Calculated properties

At the r2SCAN level, V₃Ca₂CsO₁₀ (P4/mmm, No. 123) shows an effective mass of electrons of 0.40 m_0.
At the r2SCAN+U level, Cr₂HgO₄ (Fd3̄m, No. 227) shows an effective mass of electrons of 0.32 m_0.
At the r2SCAN level, MnSb2O4 (P42/mbc) shows an effective mass of electrons of 1.71 m_0.
According to r2SCAN, TaYPb₂O₆ (Fm3̄m, No. 225) has an effective mass of electrons of 0.31 m_0.
At the r2SCAN+D4 level, CuAgI₂ (F4̄3m, No. 216) shows an effective mass of electrons of 0.20 m_0.
At the r2SCAN+rVV10 level, Sr₂SiP₄ (I4̄2d, No. 122) shows an effective mass of electrons of 0.89 m_0.
According to r2SCAN+rVV10, Ga₂InSe₃ (P1, No. 1) has an effective mass of electrons of 0.14 m_0.
According to r2SCAN, Ga₂InLuO₆ (Ibca, No. 73) has an effective mass of electrons of 0.30 m_0.
According to r2SCAN, Mn₂BiLaO₆ (R3, No. 146) has an effective mass of electrons of 1.04 m_0.
At the r2SCAN level, SnZnNa₂S₄ (I4̄, No. 82) shows an effective mass of electrons of 0.38 m_0.
At the r2SCAN level, In₂Mg₃O₆ (C2/m, No. 12) shows an effective mass of electrons of 0.31 m_0.
According to r2SCAN, half-Heusler RhHfSb has an effective mass of electrons of 1.29 m_0.